{"formula": "Ti(CH₃C(CH₂)CH₃)I3(ad) → TiI₃(ad) + CH₃C(CH₂)CH₃(ad) (γ-TiAl(110) slab, Al termination)", "xc": "optB88-vdW//rev-vdW-DF2", "remark": "this method puts whole depositions too far uphill", "energy change of the surface reaction, each species adsorbed on its own [eV]": -0.27}
{"formula": "hydrogenated amorphous silicon carbide (SiC:H) with 42% H (modelled as Si40C44H60)", "case": "reaction Si-Si + H2 → Si-H + H-Si of one molecule with one Si-Si bond, lowest found in a search over such bonds", "xc": "r2SCAN on r2SCAN+rVV10 geometries", "remark": "the same calculation in r2SCAN+rVV10 missed its lab check on reaction energies; the glass is a bond-switching model", "ΔE_rxn (vs. free molecule + empty glass, negative = favourable) [eV]": -0.74}
{"formula": "amorphous HfAl2O5", "case": "reaction Al-O + NH3 → Al-NH2 + H-O of one molecule with one Al-O bond, mean over 3 typical bonds", "xc": "r2SCAN on r2SCAN+rVV10 geometries", "remark": "the same calculation in r2SCAN+rVV10 missed its lab check on reaction energies; a learned potential made the glass; the search is unsure in glasses with a metal; at some sites the attacked bond doesn't fully break", "ΔE_rxn (vs. free molecule + empty glass, negative = favourable) [eV]": 1.88}
{"formula": "amorphous Ta2O5 with 4.7 OH per nm²", "case": "reaction O-H* + Ru(EtCp)2 → O-Ru(EtCp)* + EtCpH (Ru(EtCp)2 = bis(ethylcyclopentadienyl)ruthenium) at a full inhibitor layer of acetic acid (bound by AcOH + OH* → C2H3O2* + H2O; 3.9 per nm²), less one molecule per cell,, 1.27 nm² cell", "xc": "optB88-vdW//r2SCAN+rVV10", "remark": "not checked against measurements; one patch of a glass that a learned potential made; other bonds change too; the slab has a lower form", "reaction energy with the products still adsorbed, referenced to the separated reactants [eV]": -0.36, "ΔEr for non-interacting reactants going to non-interacting products [eV]": 1.13}